Compound & Symmetry & Theory & Remark & Electron band mass [mₑ] \\
\hline
CS$_2$ (carbon disulfide) & P4$_2$/mnm, No. 136 & r2SCAN+rVV10 & doubtful & 1.13 \\
CaHfO$_3$ (calcium hafnate) & R$\bar{3}$, No. 148 & DFT (PBEsol) & - & 0.49 \\